DFT results

transition-state theory on r2SCAN+rVV10 predicts that tetrakis(dimethylamido)hafnium adsorbed on a full inhibitor layer of hexafluoroacetylacetone (enol) (bound by Hhfac + NH2* → C5HO2F6* + NH3; 1.7 per nm²) on amorphous Si3N4 with 4.3 NH2 and 4.3 NH per 100 Å² of surface (1.16 nm² supercell) (remark: not checked against measurements; one patch of a glass that a learned potential made; the slab has a lower form; with estimated vibrations) has an Arrhenius activation energy of molecular desorption at 250 °C of 0.64 eV, a log₁₀ of the Arrhenius prefactor for desorption of the intact molecule, in s⁻¹, at 250 °C of 19.1, a log10 of the rate constant for non-dissociative desorption in s⁻¹ at 150 °C of 11.4 and a log10 of the rate constant for non-dissociative desorption in s⁻¹ at 250 °C of 12.9.

rev-vdW-DF2 predicts that gaseous Nb2Br10 in the saturated vapor over solid Nb2Br10 (crystal of discrete molecules packed in P-1, 1 f.u. in the primitive cell) (remark: this method missed its lab check on differences between like compounds; melting and decomposition are ignored; this functional's sublimation energies depend on the pseudopotentials) has an amount fraction at the temperature at which the equilibrium vapour pressure is 1 Torr of 4.6e-06.

rev-vdW-DF2 gives rhombohedral scandium fluoride (ScF3) in R-3c, #167 (remark: not checked against measurements; has imaginary modes) a Δ_fH at T = 298 K, harmonic, referenced to Sc(s) + F2(g) at p(F2) = 1 bar of -4.050 eV/atom.

r2SCAN+rVV10 gives a Cl atom (bonded to Zn; accepting an H bond from O; one of 2 alike) of intact adsorbed ZnCl2 on SiO2(101) (α-cristobalite, single SiOH: 4.9 nm⁻²) (adsorption density 0.61 nm⁻²) a r(Cl-Zn) of 2.16 Å, a r(H···A) as hydrogen-bond acceptor from O–H of 2.14 Å and a height along the surface normal, measured from the adsorbate-free slab's topmost heavy atom of 1.7 Å.

ωB97M-V//r2SCAN+rVV10 gives the reaction O-[C4H12NSi]* + Hf(MeCp)2Me(OMe) → O-Hf(MeCp)2(OMe)* + [C4H12NSi]Me (Hf(MeCp)2Me(OMe) = methoxo(methyl)bis(methylcyclopentadienyl)hafnium) at a full inhibitor layer of bis(dimethylamino)dimethylsilane (bound by SiMe2(NMe2)2 + H* → SiC4H12N* + C2H7N; 1.7 per nm²) on amorphous HfO2 with 6.7 OH per nm² (1.19 nm² cell) (remark: not checked against measurements; from a constrained structure, not a true saddle; one patch of a glass that a learned potential made; other bonds change too) a ΔE_TS (vs. separated reactants) of 3.17 eV and an activation barrier from the adsorbed state of 4.02 eV.

ωB97M-V//ωB97X-D3(BJ) predicts that the gas-phase dissociative ionization e⁻ + AlH3(CO) → AlH2(CO) + H⁺ + 2 e⁻ (remark: not checked against measurements) has a reaction threshold energy from thermochemistry at 0 K of 16.69 eV.

CCSD(T)//ωB97X-D3(BJ) predicts that the gas-phase dissociative electron attachment e⁻ + NbFCl2 → NbCl2 + F⁻ (remark: not checked against measurements) has a reaction threshold energy from thermochemistry at 0 K of 2.46 eV.

LAK + Landauer transport predicts that the intrinsic stacking fault on (1 1 1) with displacement vector 1/6[1 1 -2] in fcc Cu (remark: the same calculation in r2SCAN missed its lab check) has a Sharvin-corrected specific resistance of 0.0543 fΩ m², an average reflection probability R of 5.72 % and an areal Landauer conductance of 1.054 ×10¹⁵ S/m².

scalar-relativistic r2SCAN gives the isolated neutral Ni–Ag diatomic system (head-on impact, CM-frame energies, lowest electronic state obtained) (remark: not checked against measurements) a distance of closest approach r_0 at E = 1 eV of 1.835 Å, a distance of closest approach r_0 at E = 3 eV of 1.729 Å, a distance of closest approach r_0 at E = 10 eV of 1.544 Å, a distance of closest approach r_0 at E = 30 eV of 1.327 Å, a distance of closest approach r_0 at E = 100 eV of 1.067 Å and a distance of closest approach r_0 at E = 300 eV of 0.830 Å.

r2SCAN-D4//ωB97X-D3(BJ) predicts that the gas-phase dissociative ionization e⁻ + SiEtF2 → SiF2⁺ + C2H5 + 2 e⁻ (remark: not checked against measurements) has a reaction threshold energy from thermochemistry at 0 K of 12.18 eV.

HSE06 on r2SCAN geometries gives a Ga atom (bonded to 4 O at 1.81 to 1.91 Å) in a-InGaZnO (In:Ga:Zn = 1:3:2) (melt-quench model no. 1, without defects) (remark: such values missed their lab check; a learned potential made the glass) a nuclear quadrupole coupling constant C_Q of ⁷¹Ga of -22.9 MHz.

ωB97X-D3(BJ) gives gaseous HfCl(NMe2) (name: chloro(dimethylamido)hafnium) a Hirshfeld charge on Hf of 0.37 e, a Hirshfeld charge on Cl of -0.24 e and a NMe₂ fragment Hirshfeld charge of -0.13 e.